At the r2SCAN level, rhombohedral tetraaluminium tricarbide [R-3m] shows a phonon frequency ω of the mode with the highest Raman intensity of 883 cm^-1, a percentage of the total Raman spectral area in the strongest line of 46, a scattering efficiency of the most intense Raman band of 550 ×10⁻⁹ per cm per sr, a Raman efficiency (total) of 1200 ×10⁻⁹ per cm per sr and an average ion-clamped dielectric constant of 7.24. At the r2SCAN level, NdAuIn [P-62m] shows a superconducting transition temperature for μ* = 0.10 without 4f moments of 0.00 K and a superconducting transition temperature for μ* = 0.16 without 4f moments of 0.00 K. At the r2SCAN level, ScSn2 [I41/amd] shows a resistivity temperature coefficient α at 300 K of 0.35 % per K, an electrical resistivity at 77 K of 5.4 uOhm cm, a lowest 8 nm nanowire resistivity among the three axes at 300 K of 40 uOhm cm, a current-weighted MFP at 300 K of 6.1 nm, a Drude momentum relaxation time at 300 K of 8.5 fs and an electronic thermal conductivity LσT at 300 K (Wiedemann–Franz) of 24 W m⁻¹ K⁻¹. According to r2SCAN with spin–orbit coupling, p-type transport in Zr3Ba4O10 [I4/mmm] has a thermoelectric power (TEP) at 900 K with doping of 1e+18 per cubic centimetre of 852 μV K⁻¹, a thermoelectric power (TEP) at 900 K with doping of 1e+19 per cubic centimetre of 653 μV K⁻¹, a thermoelectric power (TEP) at 900 K with doping of 1e+20 per cubic centimetre of 455 μV K⁻¹ and a thermoelectric power (TEP) at 900 K with doping of 1e+21 per cubic centimetre of 258 μV K⁻¹.